First-principles data

Q: What does rev-vdW-DF2//r2SCAN+rVV10 give for the reaction O-H* + HfI4 → O-HfI3* + HI at a full inhibitor layer of trimethoxy(propyl)silane (bound by Si(nPr)(OMe)3 + H* → SiC5H13O2* + CH4O; 2.8 per nm²) on amorphous SiO2 surface with an OH density of 4.1 nm⁻² (1.45 nm² of surface per supercell) (remark: not checked against measurements; one patch of a glass that a learned potential made; the slab has a lower form)?
A: The transition-state energy referenced to the reactants at infinite separation is 1.63 eV, the activation barrier relative to the adsorbed state is 2.09 eV, the transition-state energy difference between the inhibited and uninhibited surfaces (inhibited − uninhibited, each at its best site) is 2.22 eV, the ΔEr for forming the adsorbed products from the non-interacting reactants is 1.62 eV and the reaction energy to the fully separated products, referenced to the separated reactants is 0.94 eV.